First-principles data

[HSE06 hybrid DFT] monoclinic gallium(III) oxide, defect pair of a N-for-O substitution and a Zn-for-Ga substitution, charge +3, spin 1/2, on the Ga site with 4 O at a mean 1.84 Å and the O site with 3 Ga at a mean 1.91 Å, about Cs symmetry, nucleus: O with 1 N at 1.36 Å and 2 Ga at 1.97 to 2.25 Å, 1.36 Å from the atom with the most spin, mean of 2 alike: p-projected spin magnetization within the atom's PAW sphere = 0.085 electrons
[HSE06 hybrid DFT] monoclinic hafnia, defect pair of an In-for-Hf substitution and a Zr-for-Hf substitution, charge +1, spin 1, about C1 symmetry, nucleus: O with 2 Hf at 2.07 to 2.11 Å and 1 O at 2.32 Å, 2.98 Å from the atom with the most spin: p-projected spin magnetization within the atom's PAW sphere = 0.516 electrons
[HSE06 hybrid DFT] wurtzite aluminum nitride, defect pair of a Ga-for-Al substitution and a Li-for-Al substitution, charge 0, spin 1, about Cs symmetry, nucleus: Li with 4 N at 1.90 to 2.27 Å, part of the defect, 2.21 Å from the atom with the most spin: p-projected spin magnetization within the atom's PAW sphere = 0.007 electrons
[HSE06 hybrid DFT] hexagonal lanthana [P-3m1], defect pair of an Al-for-La substitution and an Al-for-La substitution, charge +1, spin 1/2, about C1 symmetry, nucleus: O with 4 La at 2.37 to 2.48 Å, 2.96 Å from the atom with the most spin: p-projected spin magnetization within the atom's PAW sphere = 0.021 electrons
[HSE06 hybrid DFT] monoclinic ZrO2 [P21/c], Rh on Zr's site, charge 0, spin 1/2, about C1 symmetry, nucleus: O with 1 Rh at 1.90 Å and 2 Zr at 2.10 to 2.19 Å, 1.9 Å from the atom with the most spin: p-projected spin magnetization within the atom's PAW sphere = 0.104 electrons
[HSE06 hybrid DFT] theta-aluminum oxide, defect pair of a Hf-for-Al substitution and an Al vacancy, charge +1, spin 3/2, on the Al site with 4 O at a mean 1.77 Å and the Al site with 4 O at a mean 1.77 Å, about Cs symmetry, nucleus: O with 1 Al at 1.81 Å and 1 Hf at 1.98 Å, 2.92 Å from the atom with the most spin (remark: the ground state is unsure): p-projected spin magnetization within the atom's PAW sphere = 0.592 electrons
[HSE06 hybrid DFT] HZO (HfZrO4) [Pc], defect pair of a C-for-O substitution and an Y-for-Hf substitution, polar orthorhombic phase, Hf and Zr in alternate (001) planes, charge 0, spin 1/2, on the O site with 2 Hf and 2 Zr at a mean 2.19 Å, about C1 symmetry, nucleus: O with 2 Zr at 2.03 to 2.17 Å and 1 Hf at 2.11 Å, 2.69 Å from the atom with the most spin (remark: this charge is never the stable one): p-projected spin magnetization within the atom's PAW sphere = 0.023 electrons